DFT results

rhombohedral Bi2Se3 (R-3m), sheet, 3 layers | PBE+D3(BJ) | ionization energy 5.50 eV
ordered In0.5Al0.5P0.5Sb0.5(11-20) surface (R3m, No. 160), 10.8 Å film | r²SCAN | electron affinity 4.13 eV
SrAg2Hg (Cmcm), (001) surface, 7.5 Å film | GGA-PBE | work function 3.61 eV
Si3C (Pmn21), (100) surface, 10.0 Å film | PW91 | ionization energy 4.89 eV